{"compound": "SnZrPd2", "space_group": "No. 225", "method": "r2SCAN meta-GGA", "formation energy from the elements [eV atom⁻¹]": -0.75}
{"compound": "KYZnTe3", "space_group": "Cmcm", "method": "r2SCAN+rVV10", "formation energy from the elements [eV atom⁻¹]": -1.27}
{"compound": "Cs3La3US8", "space_group": "R-3m", "method": "r2SCAN+rVV10", "formation energy from the elements [eV atom⁻¹]": -2.11}
{"compound": "GaY2SiI2", "space_group": "No. 156", "method": "r2SCAN+rVV10", "formation energy from the elements [eV atom⁻¹]": -1.19}
{"compound": "Ni20Al3B6", "space_group": "Fm-3m", "method": "r2SCAN meta-GGA", "formation energy from the elements [eV atom⁻¹]": -0.40}
{"compound": "C18H14O4S3", "space_group": "No. 4", "method": "r2SCAN+rVV10", "formation energy from the elements [eV atom⁻¹]": -0.10}
{"compound": "Ga5In2Mg5", "space_group": "No. 12", "method": "r2SCAN meta-GGA", "formation energy from the elements [eV atom⁻¹]": -0.07}
{"compound": "C13H12ClNO2", "space_group": "P-1", "method": "r2SCAN+rVV10", "formation energy from the elements [eV atom⁻¹]": -0.18}
{"compound": "Mg3As2", "space_group": "P42/nmc", "method": "r2SCAN meta-GGA", "formation energy from the elements [eV atom⁻¹]": -0.78, "expt.": "Mg3As2 (phase not stated): formation enthalpy -371.5 kJ/mol (298 K)"}
{"compound": "MnIn2I4", "space_group": "P21/m", "method": "r2SCAN+U+rVV10", "formation energy from the elements [eV atom⁻¹]": -0.61}
{"compound": "GaAgMgSc", "space_group": "No. 216", "method": "r2SCAN meta-GGA", "formation energy from the elements [eV atom⁻¹]": -0.40}
{"compound": "NiCoLa4", "space_group": "No. 11", "method": "r2SCAN meta-GGA", "formation energy from the elements [eV atom⁻¹]": -0.08}
{"compound": "Sc3Ni3Si", "space_group": "C2/m", "method": "r2SCAN meta-GGA", "formation energy from the elements [eV atom⁻¹]": -0.58}
{"compound": "CdLaSbO", "space_group": "No. 129", "method": "r2SCAN meta-GGA", "formation energy from the elements [eV atom⁻¹]": -1.92}
{"compound": "Hf4NbZn5", "space_group": "P4/mmm", "method": "r2SCAN meta-GGA", "formation energy from the elements [eV atom⁻¹]": -0.17}
{"compound": "Fe2PuI8", "space_group": "C2/m", "method": "r2SCAN+U+rVV10", "formation energy from the elements [eV atom⁻¹]": -0.68}
{"compound": "Ni2LaP2", "space_group": "No. 129", "method": "r2SCAN meta-GGA", "formation energy from the elements [eV atom⁻¹]": -1.06}
{"compound": "Np2Sr2O7", "space_group": "No. 11", "method": "r2SCAN+U", "formation energy from the elements [eV atom⁻¹]": -3.38}
{"compound": "ZrPaFrTe5", "space_group": "No. 51", "method": "r2SCAN+rVV10", "formation energy from the elements [eV atom⁻¹]": -1.11}
{"compound": "GaPd2Ca5", "space_group": "No. 140", "method": "r2SCAN meta-GGA", "formation energy from the elements [eV atom⁻¹]": -0.56}
{"compound": "Sc3CoGa3Sn2", "space_group": "P-62m", "method": "r2SCAN meta-GGA", "formation energy from the elements [eV atom⁻¹]": -0.54}
{"compound": "PuRhAcO6", "space_group": "No. 149", "method": "r2SCAN+U", "formation energy from the elements [eV atom⁻¹]": -2.55}
{"compound": "Fe5WV6", "space_group": "No. 71", "method": "r2SCAN meta-GGA", "formation energy from the elements [eV atom⁻¹]": -0.04}
{"compound": "ahlfeldite (NiSeO3·2H2O)", "method": "r2SCAN+U", "formation energy from the elements [eV atom⁻¹]": -1.11, "expt.": "formation enthalpy -1109.3 kJ/mol for NiSeO3(H2O)2 (single crystal, 298 K, solution calorimetry)"}